First-principles data

With r²SCAN, of the electrons alone, at long wavelengths, we obtain for PbBrCl$_{3}$ (P2$_{1}$/m) a birefringence Δn of 0.689 and an index of refraction of 2.073.

With r²SCAN+rVV10, we obtain for MgIn$_{2}$Te$_{4}$ (magnesium indium telluride) (I-42m) a cell volume per atom of 35 Å³/atom.

Calculations on Pt$_{2}$AgB (P-6m2) with DFT-r2SCAN yield a magnetic moment of 0.0 μ_B/atom.

With DFT-r2SCAN, we obtain for pseudowollastonite-type BaGeO3 (C2/c) a static dielectric constant of 8.